Ca5MnSe6 (space group C2/m) / r2SCAN+rVV10 / upper limit of the phonon spectrum: 271 1/cm / highest zone-center longitudinal optical phonon frequency: 266 1/cm / phonon band center: 150 1/cm / Debye temperature from the mean lattice vibrational frequency: 287 K / widest phononic band gap: 0 1/cm / zero-point energy (ZPE): 27.8 meV per atom
InAlWO6 (space group P-31c) / r²SCAN / upper limit of the phonon spectrum: 841 1/cm / phonon band center: 410 1/cm / Debye temperature from the mean lattice vibrational frequency: 787 K / widest phononic band gap: 29 1/cm / zero-point energy (ZPE): 76.3 meV per atom / gravimetric heat capacity at constant volume (298 K): 0.379 J/g·K
alpha-lithium metagallate (space group R-3m) / r²SCAN / upper limit of the phonon spectrum: 681 1/cm / highest zone-center longitudinal optical phonon frequency: 681 1/cm / phonon band center: 371 1/cm / Debye temperature from the mean lattice vibrational frequency: 711 K / widest phononic band gap: 0 1/cm / zero-point energy (ZPE): 68.9 meV per atom
SrCuSb (space group P6_3/mmc) / r2SCAN+rVV10 (remark: may be too low, without LO-TO splitting) / upper limit of the phonon spectrum: 196 1/cm
Ba2V3O8(OH) (space group P2_1/m) / r2SCAN+U / upper limit of the phonon spectrum: 3330 1/cm / highest zone-center longitudinal optical phonon frequency: 3330 1/cm
Nb3Al2C (space group P4_132) / r²SCAN / upper limit of the phonon spectrum: 670 1/cm / phonon band center: 290 1/cm / Debye temperature from the mean lattice vibrational frequency: 555 K / widest phononic band gap: 173 1/cm / zero-point energy (ZPE): 53.8 meV per atom / gravimetric heat capacity at constant volume (298 K): 0.363 J/g·K
perovskite neodymium orthochromite / r2SCAN+U / upper limit of the phonon spectrum: 722 1/cm / phonon band center: 353 1/cm / Debye temperature from the mean lattice vibrational frequency: 678 K / widest phononic band gap: 96 1/cm / zero-point energy (ZPE): 65.7 meV per atom / gravimetric heat capacity at constant volume (298 K): 0.394 J/g·K
CuAsTe (space group Pnma) / r²SCAN (remark: may be too low, without LO-TO splitting) / upper limit of the phonon spectrum: 247 1/cm
CuC10N3H9Cl2 (space group C2) / r2SCAN+rVV10 / upper limit of the phonon spectrum: 3434 1/cm / highest zone-center longitudinal optical phonon frequency: 3434 1/cm / phonon band center: 1058 1/cm / Debye temperature from the mean lattice vibrational frequency: 2030 K / widest phononic band gap: 1517 1/cm / zero-point energy (ZPE): 196.8 meV per atom
CsPr2Ag3Te5 (space group Cmcm) / r2SCAN+rVV10 / upper limit of the phonon spectrum: 163 1/cm / highest zone-center longitudinal optical phonon frequency: 163 1/cm / phonon band center: 89 1/cm / Debye temperature from the mean lattice vibrational frequency: 170 K / widest phononic band gap: 0 1/cm / zero-point energy (ZPE): 16.5 meV per atom
Ba3Bi2O7 (space group I4/mmm) / r²SCAN (remark: has imaginary modes; may be too low, without LO-TO splitting) / upper limit of the phonon spectrum: 536 1/cm
AgTa2F12 (space group P-1) / r2SCAN+rVV10 / upper limit of the phonon spectrum: 737 1/cm / highest zone-center longitudinal optical phonon frequency: 736 1/cm / phonon band center: 285 1/cm / Debye temperature from the mean lattice vibrational frequency: 547 K / widest phononic band gap: 34 1/cm / zero-point energy (ZPE): 53.1 meV per atom